First-principles data

According to BEEF-vdW on rev-vdW-DF2 geometries, an ordered monolayer of the alcohol C12H26O (R-OH → RO* + ½ H2, R = dodecyl) on bare Cu(100) (remark: not checked against measurements; a small difference, which magnifies errors) has a reaction energy per added molecule (on going from 3.94 to 4.51 per nm², negative if favourable) of -1.9 eV and a reaction energy per added molecule (on going from 4.51 to 5.26 per nm², negative if favourable) of 0.5 eV.
According to rev-vdW-DF2, an ordered monolayer of the aminosilane C10H17NSi (O-H* + R-SiMe2(NMe2) → O-SiMe2R* + HNMe2, R = phenyl) on 4H-polytype SiC(0001) with every topmost Si atom bearing one OH (remark: not checked against measurements; on the hexagonally stacked one of this polytype's two terraces; a small difference, which magnifies errors) has a reaction energy per added molecule (on going from 2.44 to 3.05 per nm², negative if favourable) of 0.1 eV.
At the BEEF-vdW on rev-vdW-DF2 geometries level, an ordered monolayer of the phosphonic acid C7H9O3P (R-PO(OH)2 → RPO3H* + ½ H2, R = benzyl) on bare Co(0001) substrate (remark: not checked against measurements; a small difference, which magnifies errors) shows a reaction energy per added molecule (on going from 3.17 to 3.81 per nm², negative if favourable) of -1.6 eV and a reaction energy per added molecule (on going from 3.81 to 4.76 per nm², negative if favourable) of -1.3 eV.
According to BEEF-vdW on rev-vdW-DF2 geometries, an ordered monolayer of the thiol C6H6S (R-SH → RS* + ½ H2, R = phenyl) on bare ZrN(100) (remark: not checked against measurements; a small difference, which magnifies errors) has a reaction energy per added molecule (on going from 3.18 to 3.82 per nm², negative if favourable) of -1.5 eV and a reaction energy per added molecule (on going from 3.82 to 4.77 per nm², negative if favourable) of -0.7 eV.
According to rev-vdW-DF2, an ordered monolayer of the phosphonic acid C7H9O3P (R-PO(OH)2 → RPO3H* + H*, R = benzyl, H* on a surface anion) on pristine (110) surface of rutile SnO₂ (remark: not checked against measurements; sensitive to the slab's thickness; a small difference, which magnifies errors; at one density or more, not every molecule is bonded to the surface; at one density or more, a proton has passed between the heads, so the equation gives their average form) has a reaction energy per added molecule (on going from 3.11 to 4.66 per nm², negative if favourable) of -1.3 eV.
At the rev-vdW-DF2 level, an ordered monolayer of the thiol C8H18S (R-SH → RS* + ½ H2, R = octyl) on bare Pd(111) substrate (remark: not checked against measurements; r2SCAN+rVV10's magnetism here may be an artefact; a small difference, which magnifies errors) shows a reaction energy per added molecule (on going from 3.81 to 4.36 per nm², negative if favourable) of -1.5 eV and a reaction energy per added molecule (on going from 4.36 to 5.09 per nm², negative if favourable) of -1.1 eV.
According to BEEF-vdW on rev-vdW-DF2 geometries, an ordered monolayer of the carboxylic acid C12H24O3 (R-COOH → RCOO* + ½ H2, R = 11-hydroxyundecyl) on bare (110) surface of RuAl (remark: not checked against measurements; r2SCAN+rVV10's magnetism here may be an artefact; a small difference, which magnifies errors) has a reaction energy per added molecule (on going from 3.19 to 3.99 per nm², negative if favourable) of -1.9 eV and a reaction energy per added molecule (on going from 3.99 to 5.32 per nm², negative if favourable) of -2.5 eV.
At the rev-vdW-DF2 level, an ordered monolayer of the carboxylic acid C5H10O2 (R-COOH → RCOO* + H*, R = butyl, H* on a surface anion) on bare rutile GeO2(110) (remark: not checked against measurements; sensitive to the slab's thickness; a small difference, which magnifies errors) shows a reaction energy per added molecule (on going from 2.80 to 3.74 per nm², negative if favourable) of -1.6 eV.
According to r2SCAN+rVV10 on rev-vdW-DF2 geometries, an ordered monolayer of the phosphonic acid C12H11O3P (R-PO(OH)2 → RPO3H* + ½ H2, R = biphenyl-4-yl) on bare Rh(111) substrate (remark: not checked against measurements; a small difference, which magnifies errors) has a reaction energy per added molecule (on going from 3.22 to 4.02 per nm², negative if favourable) of -3.6 eV and a reaction energy per added molecule (on going from 4.02 to 4.60 per nm², negative if favourable) of -1.2 eV.
At the optB88-vdW on rev-vdW-DF2 geometries level, an ordered monolayer of the amine C10H6F17N (R-NH2 → RNH2*, R = 1H,1H,2H,2H-perfluorodecyl) on bare monoclinic ZrO2(-111) (remark: not checked against measurements; a small difference, which magnifies errors) shows a reaction energy per added molecule (on going from 2.25 to 3.38 per nm², negative if favourable) of -1.8 eV.
According to rev-vdW-DF2, an ordered monolayer of the phosphonic acid C7H9O3P (R-PO(OH)2 → RPO3H* + H*, R = benzyl, H* on a surface anion) on bare (101̄0) surface of GaN (remark: not checked against measurements; a small difference, which magnifies errors; at one density or more, protons moved, so the layer isn't quite the equation's product) has a reaction energy per added molecule (on going from 2.43 to 3.04 per nm², negative if favourable) of -4.9 eV and a reaction energy per added molecule (on going from 3.04 to 4.06 per nm², negative if favourable) of -1.7 eV.
According to r2SCAN+rVV10 on rev-vdW-DF2 geometries, an ordered monolayer of the amine C12H27N (R-NH2 → RNH2*, R = dodecyl) on bare tetragonal SrTiO3(001), SrO-ended (remark: not checked against measurements; a small difference, which magnifies errors) has a reaction energy per added molecule (on going from 3.30 to 4.95 per nm², negative if favourable) of -1.8 eV.
At the optB88-vdW on rev-vdW-DF2 geometries level, an ordered monolayer of the carboxylic acid C13H23F3O2 (R-COOH → RCOO* + H*, R = 12,12,12-trifluorododecyl, H* on a surface anion) on bare m-HfO₂(001) surface (remark: not checked against measurements; the surface may rebuild to a lower form; a small difference, which magnifies errors; at one density or more, includes a rearrangement of the surface) shows a reaction energy per added molecule (on going from 2.53 to 3.79 per nm², negative if favourable) of -3.9 eV.
According to optB88-vdW on rev-vdW-DF2 geometries, an ordered monolayer of the phosphonic acid C12H27O3P (R-PO(OH)2 → RPO3H* + ½ H2, R = dodecyl) on bare Ag(111) substrate (remark: not checked against measurements; a small difference, which magnifies errors) has a reaction energy per added molecule (on going from 3.47 to 3.97 per nm², negative if favourable) of -3.1 eV.
According to optB88-vdW on rev-vdW-DF2 geometries, an ordered monolayer of the amine C12H27N (R-NH2 → RNH2*, R = dodecyl) on bare Ni(111) substrate (remark: not checked against measurements; a small difference, which magnifies errors) has a reaction energy per added molecule (on going from 3.85 to 4.81 per nm², negative if favourable) of -2.1 eV and a reaction energy per added molecule (on going from 4.81 to 5.50 per nm², negative if favourable) of -1.7 eV.
At the optB88-vdW on rev-vdW-DF2 geometries level, an ordered monolayer of the carboxylic acid C19H38O2 (R-COOH → RCOO* + H*, R = octadecyl, H* on a surface anion) on uncoated beta-Ga₂O₃(010) (remark: not checked against measurements; the uncoated surface has a lower, rebuilt form; a small difference, which magnifies errors) shows a reaction energy per added molecule (on going from 1.46 to 2.91 per nm², negative if favourable) of -4.2 eV and a reaction energy per added molecule (on going from 2.91 to 4.37 per nm², negative if favourable) of -4.3 eV.